CoCu3Ga6 [P3m1] was studied in r2SCAN, where its interband contribution to ε_2 at 0.5 eV equals 33, its interband contribution to ε_2 at 0.75 eV equals 43, its interband contribution to ε_2 at 1 eV equals 35, its interband contribution to ε_2 at 1.25 eV equals 27, its interband contribution to ε_2 at 1.5 eV equals 28 and its interband contribution to ε_2 at 2 eV equals 26.
Within r2SCAN, BaCa4Si3 [P4/mmm] is found to have an interband contribution to ε_2 at 3 eV of 11 and an interband contribution to ε_2 at 5 eV of 6.6.
Pd2Pt5In [Pbam] was studied in r2SCAN, where its interband contribution to ε_2 at 0.5 eV equals 148, its interband contribution to ε_2 at 0.75 eV equals 91, its interband contribution to ε_2 at 1 eV equals 61, its interband contribution to ε_2 at 1.25 eV equals 44, its interband contribution to ε_2 at 1.5 eV equals 33 and its interband contribution to ε_2 at 2 eV equals 21.
YPd5P2 [Immm] was studied in r2SCAN, where its interband contribution to ε_2 at 3 eV equals 9.6 and its interband contribution to ε_2 at 5 eV equals 6.3.
Within r2SCAN, SrAuZn2Si [I4mm] is found to have an interband contribution to ε_2 at 0.5 eV of 25, an interband contribution to ε_2 at 0.75 eV of 8.0, an interband contribution to ε_2 at 1 eV of 5.9, an interband contribution to ε_2 at 1.25 eV of 7.5, an interband contribution to ε_2 at 1.5 eV of 9.9 and an interband contribution to ε_2 at 2 eV of 19.
Sr3Pd2Au [Cmmm] was studied in r2SCAN, where its interband contribution to ε_2 at 0.5 eV equals 8.7, its interband contribution to ε_2 at 0.75 eV equals 17, its interband contribution to ε_2 at 1 eV equals 14, its interband contribution to ε_2 at 1.25 eV equals 19, its interband contribution to ε_2 at 1.5 eV equals 21 and its interband contribution to ε_2 at 2 eV equals 14.
Within r2SCAN, SrAgSi [I-4m2] is found to have an interband contribution to ε_2 at 3 eV of 6.9 and an interband contribution to ε_2 at 5 eV of 4.9.
Within r2SCAN, Pd3Cu12Au [P4/mmm] is found to have an interband contribution to ε_2 at 3 eV of 9.0 and an interband contribution to ε_2 at 5 eV of 5.3.
Ba2GaSn3 [Cm] was studied in r2SCAN, where its interband contribution to ε_2 at 3 eV equals 16 and its interband contribution to ε_2 at 5 eV equals 7.1.
Within r2SCAN, EuCu5 [P6/mmm] is found to have an interband contribution to ε_2 at 3 eV of 7.6 and an interband contribution to ε_2 at 5 eV of 5.7.
Within r2SCAN, YPt2Zn3 [Immm] is found to have an interband contribution to ε_2 at 3 eV of 11 and an interband contribution to ε_2 at 5 eV of 5.9.
Within r2SCAN, Mg2Pt9Sb [P4/mmm] is found to have an interband contribution to ε_2 at 0.5 eV of 57, an interband contribution to ε_2 at 0.75 eV of 29, an interband contribution to ε_2 at 1 eV of 34, an interband contribution to ε_2 at 1.25 eV of 34, an interband contribution to ε_2 at 1.5 eV of 39 and an interband contribution to ε_2 at 2 eV of 38.
Within r2SCAN, Ni7SnP2 [I4/mmm] is found to have an interband contribution to ε_2 at 3 eV of 8.6 and an interband contribution to ε_2 at 5 eV of 5.9.
Within r2SCAN, HfTi2Ir3 [P4/mmm] is found to have an interband contribution to ε_2 at 0.5 eV of 65, an interband contribution to ε_2 at 0.75 eV of 49, an interband contribution to ε_2 at 1 eV of 25, an interband contribution to ε_2 at 1.25 eV of 24, an interband contribution to ε_2 at 1.5 eV of 22 and an interband contribution to ε_2 at 2 eV of 28.
Within r2SCAN, Mg2WRh3 [P4/mmm] is found to have an interband contribution to ε_2 at 0.5 eV of 42, an interband contribution to ε_2 at 0.75 eV of 29, an interband contribution to ε_2 at 1 eV of 29, an interband contribution to ε_2 at 1.25 eV of 34, an interband contribution to ε_2 at 1.5 eV of 31 and an interband contribution to ε_2 at 2 eV of 21.
PdAu2Bi [P4/mmm] was studied in r2SCAN, where its interband contribution to ε_2 at 0.5 eV equals 28, its interband contribution to ε_2 at 0.75 eV equals 30, its interband contribution to ε_2 at 1 eV equals 33, its interband contribution to ε_2 at 1.25 eV equals 34, its interband contribution to ε_2 at 1.5 eV equals 29 and its interband contribution to ε_2 at 2 eV equals 21.